Simulation summary

compound	space group	method	result
Ba4Ge	#87	r2SCAN+SOC	density of states N(E) averaged over approximately EF ± 0.2 eV 0.916 states/eV per atom
TaZnAl2	I4/mmm	r2SCAN meta-GGA	density of states N(E) averaged over approximately EF ± 0.2 eV 0.371 states/eV per atom; ⟨vF⟩ 5.209 10⁵ m/s; arithmetic mean of the Voigt and Reuss shear moduli 95.04 GPa; Hill-averaged Young's modulus 233.2 GPa; stiffness matrix element C11 220.6 GPa; stiffness matrix element C12 141.4 GPa